Calculated properties

Within ωB97M-V//r2SCAN+rVV10, tricarbonyl(trimethylenemethane)ruthenium adsorbed on a full inhibitor layer of (dimethylamino)trimethylsilane (bound by SiMe3(NMe2) + H* → SiC3H9* + C2H7N; 2.8 per nm²), less one molecule per cell, on amorphous SiO2 surface with an OH density of 4.1 nm⁻² (cell footprint 1.45 nm²) (remark: not checked against measurements; one patch of a glass that a learned potential made; the slab has a lower form) is found to have an E_ads of the molecule (negative = bound) of -0.72 eV.